First-principles data

Crystal; Space group; Case; Theory; Remark; E_vac − E_CBM [eV]
SnSeTe (010); Pnma; 8.0-Å-thick slab; HSE06 hybrid DFT; doubtful: this k-mesh is coarse for a metal; 4.35
orthorhombic calcium metaplumbate (001); -; 11.3-Å-thick slab; r²SCAN+rVV10; -; 5.23
HfZr3Se8; R-3m; sheet, 2 layers; HISS+SOC; -; 5.11
RbNaMgO₂ (001); C2/c; 6.9-Å-thick slab; DFT (PBEsol); -; 2.00
Fr₂NiCl₆ (110); Fm-3m; 7.3-Å-thick slab; HISS+SOC; -; 5.35
ordered Sn₀.₅Ge₀.₅Se₀.₅Te₀.₅ (010); R3m; 6.3-Å-thick slab; r2SCAN meta-GGA; -; 4.15
SbTeCl; P3m1; sheet, 2-layer stack; MS2; doubtful; 6.22
ordered AlP₀.₅As₀.₅ (100); Pmn2₁; 9.8-Å-thick slab; r2SCAN meta-GGA; -; 3.74
Li2CeN2; P-3m1; (10-11) surface, 10.7 Å film; N12; -; 1.88
Cs₂PbCl₂Br₂ (100); I4/mmm; 8.4-Å-thick slab; HSE06 hybrid DFT; -; 2.27
cubic lithium sulfide (110); -; 4.0-Å-thick slab; vdW-DF; -; 1.52
zinc tungstate (010); P2₁/c; 7.0-Å-thick slab; GAM; -; 4.89
TlF3; Pnma; (100) surface, 8.8 Å film; r2SCAN meta-GGA; -; 7.08
Sn₂Zr₃Se₈ (110); C2/m; 13.3-Å-thick slab; HSE06 hybrid DFT; -; 4.30
CsLiCdTe2; I-4m2; (100) surface, 4.6 Å film; DFT (PBEsol); -; 2.62
ZnBi₂F₈ (010); C2/m; 11.0-Å-thick slab; r2SCAN meta-GGA; -; 2.93
Ga4Se3Te3; Cm; (010) surface, 6.1 Å film; r2SCAN meta-GGA; -; 3.98
KAsSeO6; P312; (11-20) surface, 7.3 Å film; HSE12s; -; 4.19
YZnPS; R-3m; sheet, 2-layer stack; r²SCAN+D3(BJ); -; 5.08
SrB₂C₂ (100); P4/mbm; 13.5-Å-thick slab; r²SCAN+D3(BJ)-ATM+SOC; -; 3.98
ordered In₀.₅Ga₀.₅Se; Pmm2; sheet, 2-layer stack; r²SCAN+D3(BJ); -; 4.14
antifluorite lithium oxide (311); -; 9.7-Å-thick slab; HISS; -; 1.11
ordered Cd₀.₂Hg₀.₈Se₀.₂Te₀.₈ (100); Imm2; 9.1-Å-thick slab; mBEEF; -; 4.65
AsSe₂; C2/m; sheet, 5-layer stack; r²SCAN+D3(BJ); -; 4.37
MgCuP (11-20); P6₃mc; 9.9-Å-thick slab; HSE12s; doubtful: the cells may differ in a second way, such as a distortion that only some of them made, so their differences needn't come from the stated change; 3.00
Tl₂ReCl₂Br₄ (110); C2/m; 5.7-Å-thick slab; DFT (PBEsol); not the ground state; 4.90
Cs₂Tl₃Cl₅ (100); C2/m; 20.0-Å-thick slab; DFT-LDA; -; 2.51
Al₃PAs₂ (010); Cmc2₁; 10.3-Å-thick slab; DFT (PBEsol); -; 3.96
BaHfP₂ (11-20); R-3m; 3.9-Å-thick slab; r2SCAN meta-GGA; -; 2.57
SrMgSn (010); Pnma; 7.3-Å-thick slab; HSE06 hybrid DFT; -; 3.42
Mg2SSe; Pmmn; (100) surface, 9.4 Å film; TPSS; -; 3.52
LaCoO3; Pnma; (001) surface, 5.4 Å film; HSE06 hybrid DFT; -; 3.78